Calculated properties

Formula & System & Theory & Remark & Average bond length d of H$_{2}$O with 1 cation neighbor on the lower-vacuum-level side [angstrom] & Average partial charge (Bader) on H$_{2}$O attached to 1 cation on the face where the vacuum level is lower [e] \\
\hline
unsupported 6-cation-layer ZrO$_{2}$ (001) slab cleaved from the monoclinic P21/c phase & H$_{2}$O uptake: 3 per 27 Å² per face & r2SCAN+rVV10 & not checked against measurements; some molecules are loosely bound and turn easily; sensitive to the arrangement of H & 2.44 & -0.03 \\